We ran PBE on TlInSeTe (space group Ima2) ((010) in-plane biaxial strain of -1%) and found that its volume is 32.3 Å³/atom.
When GeSn2N4 (space group R3m) is calculated with SevenNet-0 (machine-learned potential) (remark: without LO-TO splitting), the highest zone-center phonon is 705 cm-1.
We ran LDA on Zn3S2Se (space group Cc) (uniaxially strained by -1.6% along [100]) and found that its lattice constant a is 6.475 Å, its lattice constant b is 11.48 Å, its lattice constant c is 6.563 Å, its density is 4.872 g/cm³, its mean distance to the nearest neighbour is 2.300 Å and its shortest distance from Zn to its first shell of neighbours is 2.276 Å.
We ran PBEsol on Ga2AlSbAs2 (space group Cm) ((001) in-plane biaxial strain of -1%) and found that its volume is 24.5 Å³/atom.
When gamma′-WCo3 is calculated with EAM (force field), the elastic constant C11 is 162.7 GPa, the elastic constant C12 is 211.5 GPa and the elastic constant C44 is 123.1 GPa.
When CoNi2Al2 (space group I4/mmm) is calculated with PBE, the formation energy is -0.51 eV/atom.
When ordered NaTa0.5Nb0.5O3 (space group R3) is calculated with SevenNet-0 (machine-learned potential), the volume is 12.4 Å³/atom.
We ran PET-OMat-S (machine-learned potential) on LiBiS2 (space group R-3m) and found that its formation energy is -0.74 eV/atom.